DFT results

## Sr3Cu2O5 [Immm]
r²SCAN+U results
shear modulus G: 65 GPa
elastic modulus (E): 163 GPa

## α-Ta5Si3
r²SCAN results
shear modulus G: 146 GPa
elastic modulus (E): 362 GPa

## La7Pt3 [P63mc]
r²SCAN results
shear modulus G: 14 GPa
elastic modulus (E): 39 GPa

## GaHoO3 [Pnma]
r²SCAN+rVV10 results
shear modulus G: 99 GPa
elastic modulus (E): 256 GPa

## SnNi2Ti2 [P4_2/mnm]
r²SCAN+rVV10 results
shear modulus G: 82 GPa
elastic modulus (E): 212 GPa

## Pd2MgCa2 [Immm]
r²SCAN results
shear modulus G: 26 GPa
elastic modulus (E): 68 GPa

## Al2CaGe2O8 [P-1]
r²SCAN+rVV10 results
shear modulus G: 34 GPa
elastic modulus (E): 90 GPa

## PbGeS3 [P2_1/c]
r²SCAN+rVV10 results
shear modulus G: 18 GPa
elastic modulus (E): 44 GPa

## CuCa2LiN2 [P4_2/mnm]
r²SCAN+rVV10 results
shear modulus G: 46 GPa
elastic modulus (E): 117 GPa

## Tl3BS3 [P2_1/m]
r²SCAN results
shear modulus G: 6 GPa
elastic modulus (E): 17 GPa

## Ni3Li2F8 [C2/m]
r²SCAN+U results
shear modulus G: 23 GPa
elastic modulus (E): 62 GPa

## FeAl5 [I4/mcm]
r²SCAN results
shear modulus G: 54 GPa
elastic modulus (E): 136 GPa

## Mg3Pd4Bi [Im-3m]
r²SCAN+rVV10 results
shear modulus G: 32 GPa
elastic modulus (E): 86 GPa

## AgCuAl2S4 [I-42m]
r²SCAN results
shear modulus G: 28 GPa
elastic modulus (E): 76 GPa

## Hf5SrBa4O15 [R-3m]
r²SCAN results
shear modulus G: 108 GPa
elastic modulus (E): 268 GPa

## Ca2MoO4 [Pbca]
r²SCAN+U results
shear modulus G: 58 GPa
elastic modulus (E): 154 GPa